Computed values

r²SCAN gives Hf at the Σ9 (221)[1-10] symmetric tilt grain boundary in bcc Mo (substituting for Mo 1.1 Å from the boundary plane, one solute atom per 0.89 nm²) (remark: this method missed its lab check) a segregation energy from a substitutional site in bulk Mo (negative if bound) of -0.41 eV.